According to HSE06, Pb3TiO5 [P21/m] has a formation energy of -1.78 eV per atom. According to r2SCAN, Zr16CoSi7 [I422] has a shear modulus G of 80 GPa and an elastic modulus (E) of 198 GPa. According to PBEsol, Zr2Si [I4/mcm] has a compression modulus of 135 GPa. At the PBEsol level, orthorhombic YMoN2 [Pnma] shows a shear modulus G of 153 GPa and an elastic modulus (E) of 379 GPa. According to r2SCAN, hexagonal CaRh6GeP3 [P-6m2] has an atomic volume of 14.4 Å³ per atom. According to HSE06, triclinic Mn16FeCr7O32 [P-1] (remark: the magnetic order is undecided) has a magnetic moment per atom of 0.32 Bohr magnetons per atom. According to r2SCAN, tetragonal PrNi2P2 [I4/mmm] (remark: 4f moments left out) has a magnetic moment per atom of 0.00 Bohr magnetons per atom. At the r2SCANh level, triclinic Sn24Ge7O37(SeO3) [P1] shows a calculated band gap including spin-orbit coupling of 2.58 eV, a density of 5.59 g/cm^3 and an E_compound − E_competing phases of 168 meV per atom.